Calculated properties

V5Ru3 in P4/mmm, +0.75% biaxial strain in the (001) plane by r2SCAN+SOC => volume per atom 13.4 Å³ per atom
C₆H₄ClNO in P2₁, #4, at 1.5 gigapascals by HSE06+D3(BJ) => volume per atom 10.4 Å³ per atom
Ta₅V₃ in P4/mmm, #123 by PET-OMat-S (machine-learned potential) => wavenumber of the lowest-lying optical phonon at the Brillouin zone centre (negative if imaginary) 29.83 cm-1
La₂MgSiO₆ in R-3, #148, -2.4% isotropic strain within the (0001) plane by SCAN => calculated band-gap energy 4.38 eV
SnHgCuAgTe₄ in I-4, #82, uniaxial strain ε = +1.5% along [100] by DFT (r2SCAN) => volume per atom 32.1 Å³ per atom
Rh₃Mn₂Ge in P-3m1, #164 by DFT (r2SCAN) => volume per atom 13.8 Å³ per atom
ordered Zn₀.₇₅Hg₀.₂₅S₀.₇₅Se₀.₂₅ in Amm2, #38 by HSE12s => calculated minimum vertical band gap 2.209 eV, harmonic mean of the directional hole effective masses 0.370 mₑ
chalcopyrite MgSiAs₂ by DFT (PBEsol) => formation energy -0.28 eV per atom